Computed values

When Mg6SeTe5 (Cm) is calculated with GGA-PBEsol, the shear sound speed (polycrystalline) is 1.809 km/s and the Debye temperature derived from elastic moduli is 190.8 K.